HoOF [R-3m], at 600 K | r²SCAN | phonon frequency below which 50% of the heat is carried: 71 cm-1 | phonon frequency below which 90% of the heat is carried: 215 cm-1
Ba4HfO6 [R-3c], at 300 K | r²SCAN | phonon frequency below which 50% of the heat is carried: 45 cm-1 | phonon frequency below which 90% of the heat is carried: 187 cm-1
BaSe<sub>3</sub> [Pc, monoclinic], at 300 K | r2SCAN+rVV10 | phonon frequency below which 50% of the heat is carried: 23 cm-1 | phonon frequency below which 90% of the heat is carried: 81 cm-1
CuF3 [P6322], at 300 K | r²SCAN | phonon frequency below which 50% of the heat is carried: 94 cm-1 | phonon frequency below which 90% of the heat is carried: 208 cm-1
gahnite (Al<sub>2</sub>ZnO<sub>4</sub>), at 600 K | r²SCAN | phonon frequency below which 50% of the heat is carried: 106 cm-1 | phonon frequency below which 90% of the heat is carried: 333 cm-1
PX-phase TiPbO<sub>3</sub>, at 300 K | r²SCAN | phonon frequency below which 50% of the heat is carried: 49 cm-1 | phonon frequency below which 90% of the heat is carried: 417 cm-1
zircon-type ScPO4 [I41/amd], at 300 K | r²SCAN | phonon frequency below which 50% of the heat is carried: 126 cm-1 | phonon frequency below which 90% of the heat is carried: 290 cm-1
Ga<sub>4</sub>As<sub>3</sub>N [P-43m, cubic], at 300 K | r²SCAN | phonon frequency below which 50% of the heat is carried: 56 cm-1 | phonon frequency below which 90% of the heat is carried: 113 cm-1